First-principles data

crystal & space group & case & theory & result \\
\hline
Bi2Te3 & P-3m1 & (0001) surface & r2SCAN+rVV10 & surface energy γ 0.14 J m⁻² \\
(112)-oriented ScGa$_{2}$ surface & Imma, no. 74 & - & r2SCAN & work function Φ 4.07 eV \\
(101)-oriented Li$_{2}$Zn$_{3}$GeP$_{4}$ surface & P$\bar{4}$2m, no. 111 & - & r2SCAN & surface energy γ 0.77 J m⁻² \\
LaAgTi$_{2}$O$_{6}$ & R32, no. 155 & - & r2SCAN & ρ 6.22 g/cm^3; energy above the convex hull of competing phases 48 meV/atom \\
(0001)-oriented YZnSi surface & P6$_{3}$/mmc, no. 194 & - & r2SCAN & surface energy γ 1.58 J m⁻² \\
NaCuO & I4/mmm, no. 139 & temperature: 300 & Boltzmann equation in the hybrid HSE06 & orientationally averaged κ$_{ph}$ at T = 300 K from the BTE with HSE06 force constants 4.54 W m⁻¹ K⁻¹; HSE06-BTE phonon thermal conductivity at 300 K, minimised over all directions 4.45 W m⁻¹ K⁻¹; κ$_{ph}$ anisotropy ratio (max/min, 300 K, HSE06-BTE) 1.03; mean relative phonon linewidth at 300 K (BTE, HSE06) 2.00 %; relative weight of the Wigner coherence term in κ$_{lat}$ at 300 K (BTE with the HSE06 hybrid functional) 6.00 % \\
Ga$_{2}$Ti$_{2}$O$_{7}$ & C2/m, no. 12 & - & r2SCAN & magnetic moment per atom 0.00 μB per atom \\
V$_{2}$W$_{2}$O$_{11}$ & R$\bar{3}$m, no. 166 & - & r2SCAN+U & ion-clamped dielectric constant 5.42; lowest optical phonon frequency -113 cm^-1; maximum zone-center phonon frequency with LO-TO splitting 1091 cm^-1; greatest of the three principal refractive indices 2.39; largest principal Born effective charge of W 11.95 e \\
HfTa3Ir4Sn4 & P-43m & - & r2SCAN with the coupling to phonons & r2SCAN Sommerfeld coefficient 35.40 mJ/(mol K²) \\
(102)-oriented CeTh$_{4}$O$_{10}$ surface & I4/mmm, no. 139 & - & r2SCAN & surface energy γ 1.17 J m⁻² \\
BaMn$_{3}$O$_{4}$ & Pmmm, no. 47 & - & r2SCAN+U & ρ 5.71 g/cm^3; energy above the convex hull of competing phases 68 meV/atom \\
BaSrGaTaO$_{6}$ & F$\bar{4}$3m, no. 216 & - & PBE0 & calculated electronic band gap 6.36 eV \\
(11$\bar{2}$)-oriented Zr$_{5}$Mo surface & C2/m, no. 12 & - & r2SCAN & work function Φ 4.02 eV \\
(001)-oriented AgScS$_{2}$ surface & I4$_{1}$/amd, no. 141 & - & r2SCAN & surface energy γ 0.45 J m⁻² \\
BiMg2AlTe2 & P3m1 & (01-14) surface & r2SCAN+rVV10 & surface energy γ 0.50 J m⁻² \\
(100)-oriented GeSi$_{11}$C$_{12}$ surface & Pm, no. 6 & - & r2SCAN & surface energy γ 2.47 J m⁻² \\
Ta2AuC & P63/mmc & - & PBEsol & atomic volume 14.5 Å³/atom \\
YZrPd6 & P63/mmc & - & phonons alone in r2SCAN, at 300 K & electron mean free path λ at 300 K (r2SCAN, with any SOC correction) 42.4 nm; phonon contribution to the electrical resistivity at 300 K at the r2SCAN level, with any spin-orbit coupling (SOC) correction included 5.80 uOhm cm \\
9R Li & - & - & anisotropic Eliashberg theory in r2SCAN & superconducting transition temperature from anisotropic Eliashberg theory in r2SCAN, including any correction for spin-orbit coupling 0.2 K \\
Tl3GeTe3 & R-3 & temperature: 300 & Boltzmann equation in PET-MAD, on a structure that the potential relaxed and DFT didn't & average lattice thermal conductivity at 300 K from the Boltzmann transport equation with a machine-learned potential 0.37 W m⁻¹ K⁻¹; maximum directional lattice thermal conductivity κ$_{lat}$ at T = 300 K (BTE with MLIP force constants) 0.40 W m⁻¹ K⁻¹; lowest directional lattice thermal conductivity at 300 K from the Boltzmann transport equation with a machine-learning interatomic potential 0.36 W m⁻¹ K⁻¹; max-to-min anisotropy ratio of the phonon thermal conductivity at 300 K from BTE calculations with a machine-learned force field 1.11; orientation-averaged phonon thermal conductivity at 300 K excluding phonon-isotope scattering (BTE with MLIP force constants) 0.37 W m⁻¹ K⁻¹; mode-averaged relative phonon linewidth ⟨Γ/ω⟩ (MLFF + BTE, 300 K) 5.03 % \\
V$_{11}$SiO$_{24}$ & P$\bar{1}$, no. 2 & - & r2SCAN+U & elastic shear modulus 128 GPa; modulus of elasticity in tension 323 GPa \\
MgGa2O4 & P4122 & (001) surface & r2SCAN & surface energy γ 1.38 J m⁻² \\
Ba2Y2O5 & C2/m & - & r2SCAN & ε$_{elec}$ from r2SCAN 3.91 \\
GdReB$_{2}$ & Pnma, no. 62 & - & r2SCAN+rVV10 & atomic volume 12.7 Å³/atom \\